{"formula": "Zr", "sg": "#194", "case": "niobium diffusion by exchange with a vacancy, Zr-site substitutional–vacancy pair, vacancy also on the Zr site", "xc": "DFT-r2SCAN", "local magnetic moment on Nb in the most stable configuration [Bohr magnetons]": 0, "relaxation volume in the lowest-energy state [Å3]": -15.9, "shortest Nb-Zr distance in the lowest-energy state [angstrom]": 3.11}